First-principles data

Calculations on Ti on the Al site at the coincidence interface between Al$_3$Sc(111) and N-terminated TiN(111) (solute at its lowest-energy site, one per 0.87 nm², with TiN strained -3.4% and -3.4% to fit a 1:4 surface-cell match at 0° rotation) with r²SCAN (remark: an idealized interface, with no sites tried inside the TiN) yield a nearest N neighbour distance from the Ti solute of 2.01 angstrom, a Hirshfeld magnetic moment of the titanium solute of 0.00 μ_B and a V$_{Vor}$(Ti solute) of 12.9 Å3.